Computed values

one-shot HSE06 on r2SCAN+rVV10 orbitals and geometries predicts that a t-ZrO₂ (101) slab in vacuum (P42/nmc, 6 cation layers) (orientation indexed to a 3.6 × 3.6 × 5.2 Å cell, clean slab, 1 substitutional Hf at Zr sites in each 45 Å² lateral cell, dopants in cation layer 1 from the surface) (remark: not checked against measurements; the k-mesh can miss a band edge) has an ionisation energy at the face closer to the dopants of 7.86 eV, an E_vac − E_VBM at the far surface of 7.82 eV, a dopant-side electron affinity of 2.48 eV, an EEA at the face opposite the dopant side of 2.44 eV and a calculated electronic band gap (counting any surface states) of 5.38 eV.

r2SCAN+rVV10 predicts that an unsupported 10-cation-layer slab model of the rutile (P42/mnm) TiO₂ (001) surface (2×2 (84 Å²), 4×[O ⟶ 2 F] on each face) (remark: the same calculation in HSE06 missed its lab check; the k-mesh can miss a band edge) has an ionisation energy I from bulk Ev (mean of top and bottom faces) of 8.64 eV.

r2SCAN+rVV10 gives a substrate-free ZrO₂ film with a thickness of 8 cation layers, cut parallel to the (101) plane of the polar Pca21 crystal (peroxide-type oxygen adsorption on both sides, 1 O per side per 37 Å² cell, polar c-axis) (remark: the same calculation in HSE06 missed its lab check; it may have no barrier to the lower form; only metastable; the k-mesh can miss a band edge) an ionisation potential from the bulk valence band maximum at the positively polarised face of 5.84 eV and a bulk-based ionization potential (IP) of the negative polar face of 8.71 eV.

HSE06 on r2SCAN+rVV10 geometries gives a free-standing (010) film of 6 cation layers cut from non-polar orthorhombic (Pbcn) HfO2 (indexed on a 4.9 × 5.7 × 5.2 Å cell, with 2 H2O taken up on each face per 25 Å² cell) (remark: not checked against measurements; it may have no barrier to the lower form; sensitive to the arrangement of H; only metastable; the k-mesh can miss a band edge) an ionization energy of the surface with the higher vacuum level of 7.51 eV, an ionisation energy I measured to the lower of the slab's two vacuum levels of 7.48 eV, a depth of the conduction band minimum below the higher of the two surface vacuum levels of 1.02 eV, a χ (surface with lower E_vac) of 0.99 eV and a calculated electronic band gap (counting any surface states) of 6.49 eV.